Computed values

Q: What does DFT (PBE) give for ZrHfAl₄C₅ in R3m, rhombohedral?
A: The density of states within about 0.4 eV of the Fermi level is 0.152 states/eV per atom.